Computed values

1. TiRu (#221), Sb impurity, Δμ_i ≤ 0 and vacancy E_f ≥ 0 as the only bounds on the rich limits, no limits from other compounds: optB86b-vdW on r²SCAN geometries (remark: the same calculation in r2SCAN missed its lab check; this route is in doubt) equilibrium activation energy Q for diffusion via Ru vacancies in the Ru-rich limit, measured from its lowest-energy site 8.96 eV, Ti-rich equilibrium activation enthalpy of diffusion via V_Ru, with its most stable site as the zero of energy 4.95 eV